DFT results

Compound  Case  Method  Remark  Log10 of the reaction probability per collision from the gas (300 °C, if the layer doesn't block it)
dissociation of adsorbed N2H4 into 2 adsorbed NH2 on Mo(321) at a Br precoverage of 6.3 nm⁻²  1.11 nm² surface supercell  harmonic transition-state theory on rev-vdW-DF2  this method missed its lab check on clean surfaces' barriers; any barrier to entering the layer is left out  0.0
dissociation of adsorbed H2O2 into 2 adsorbed OH on Ir(111) at a Cp precoverage of 1.9 nm⁻²  1.61 nm² surface supercell  harmonic transition-state theory on optB88-vdW//rev-vdW-DF2  the same calculation in rev-vdW-DF2 missed its lab check on clean surfaces' barriers; the layer has a lower arrangement that the search missed; any barrier to entering the layer is left out  0.0
the reaction Ru(hfac)2(CO)2* → Ru(hfac)2(CO)* + CO* on Ru(0001) precovered with 0.6 hfac per nm²  1.59 nm² cell, hfac: hexafluoroacetylacetonate  harmonic transition-state theory on optB88-vdW//rev-vdW-DF2  the same calculation in rev-vdW-DF2 missed its lab check on clean surfaces' barriers; any barrier to entering the layer is left out; may be too fast, as any rise to the separated fragments isn't counted  0.0
the reaction Ni(dmap)2* → Ni(dmap)* + dmap* on Ni/Si-terminated NiSi(111) precovered with 10.4 O per nm²  1.54 nm² cell, dmap: 1-dimethylamino-2-propoxide  harmonic transition-state theory on rev-vdW-DF2  this method missed its lab check on clean surfaces' barriers; the layer has a lower arrangement that the search missed; the barrier may be far too high, as the path may not begin at the reactant's lowest pose; the surface itself rearranges; counts from the reactant's rearranged layer; the top may be too high, as its layer is in a higher form than the reactant's; may include a further rebuilding of the surface; a lower path may have been missed; any barrier to entering the layer is left out  0.0
the reaction Rh(EtCp)(cod)* → Rh(EtCp)* + cod* on Rh(211) precovered with 7.9 O per nm²  1.78 nm² cell, cod: 1,5-cyclooctadiene  harmonic transition-state theory on RPBE//rev-vdW-DF2  the layer rearranges into a higher form than its reference, and a lower one may exist; DFT didn't follow the whole path; may be too fast, as any rise to the separated fragments isn't counted  -25.3